DFT (LDA) predicts that PbSnBi2 [P-6m2] (remark: doubtful) has a density of states within about 0.2 eV of the Fermi energy of 0.361 states/eV per atom.